First-principles data

With r²SCAN, we obtain for a (001) slab of Ti3B3N (space group Cmcm, no. 63) (slab thickness = 7.5 Å) a mean distance to the nearest neighbour of 1.932 Å, a distance between the film's outermost nuclei of 6.153 Å and a shortest distance between two atoms of 1.707 Å.
With r²SCAN, we obtain for the (110) surface of TiNbMnRu (space group F-43m) (4.3 Å film) (remark: doubtful) a mean distance to the nearest neighbour of 2.547 Å, a distance between the film's outermost nuclei of 2.388 Å and a shortest distance between two atoms of 2.504 Å.
Calculations on a (100) slab of Pt2AgGa2 (space group P4/mbm, no. 127) (slab thickness = 11.1 Å) with r²SCAN yield a mean distance to the nearest neighbour of 2.594 Å, a distance between the film's outermost nuclei of 9.753 Å and a shortest distance between two atoms of 2.513 Å.
With PBEsol, we obtain for a (001) film of CoSe2 (about 10 Å thick, with S for the outermost Se) a mean distance to the nearest neighbour of 2.256 Å, a height between the outermost atoms of 7.601 Å and a distance from a replaced site to the nearest atom of the rest of the film of 2.190 Å.